{"compound": "InGaAlP3", "space_group": "P3m1, trigonal", "system": "-2% biaxial strain in the (0001) plane", "method": "r2SCAN", "volume per atom [Å^3/atom]": 21}